First-principles data

Formula, Space group, System, Functional, Remark, Isotropic ³¹P hyperfine coupling constant [MHz], "Anisotropic part of the ³¹P hyperfine tensor, (A∥ − a_iso)/2 [MHz]"
zinc-blende GaP, F-43m, "Sn replacing P (Sn_{P}), charge +1, spin 1, about C3v symmetry, nucleus: P with 4 Ga at 2.34 to 2.36 Å, 3.9 Å from the atom with the most spin, mean of 3 alike", PBEsol on HSE06 geometries, the ground state is unsure; the isotropic part lacks core polarization; in a test radical the isotropic part was over 25% off the all-electron value, 3.75, 3.63
Si2N2O, Cmc21, "B on Si's site next to P on Si's site, charge +1, spin 1/2, about C1 symmetry, nucleus: P with 1 O at 1.56 Å and 3 N at 1.63 to 1.66 Å, part of the defect, 4.17 Å from the atom with the most spin", HSE06, not fully relaxed; the isotropic part lacks core polarization, 4.22, 0.82